First-principles data

Q: What does LAK on r2SCAN geometries give for a Zn atom (bonded to 4 O; 3.38 Å from the defect) at interstitial H (charge -1; as a hydroxyl; nearest metals In at 2.4 Å, In at 2.5 Å, Zn at 2.6 Å, Zn at 2.8 Å and Ga at 3.1 Å) in low-density a-InGaZnO<sub>4</sub> (ρ = 5.24 g/cm³) (remark: such values missed their lab check; a learned potential made the glass; metals trap two of the electrons, and in HSE06 such forms are almost never as stable as charge +1; includes a lasting rearrangement of the glass)?
A: The quadrupole coupling C_Q of ⁶⁷Zn is 32.4 MHz.